CaOsFeP2 [I-4m2, #119] / TM / density of states within about 0.2 eV of the Fermi energy 0.415 states/eV per atom